Task: estimate the PET-OMat-S (machine-learned potential) result for a neutral missing aluminum atom (v_Al) in Mn2Au3Al intermetallic [P4mm, tetragonal] (24-atom supercell, referenced to the pure elements).
Answer: formation enthalpy 1.08 eV

Task: estimate the SCAN+rVV10 result for neutral phosphorus on the arsenic site (P_As) (site 2 of 7) in In8PAs7 [Pm, monoclinic] (cell size N_atoms = 32).
Answer: computed E_gap (HOMO-LUMO) 0.000 eV